Simulation summary

1. Nb$_2$CN in Pmmn, uniaxial [001] strain of +2%, laterally clamped: r2SCAN meta-GGA N(E) within ~0.2 eV of E$_F$ 0.402 states/eV per atom
2. MnCoNi6 in P4/mmm, -1.5% uniaxial strain along [001]: r2SCAN meta-GGA N(E) within ~0.2 eV of E$_F$ 0.860 states/eV per atom, spin polarization P close to the Fermi level -63.91 %, largest local magnetic moment (spin contribution) 3.625 μB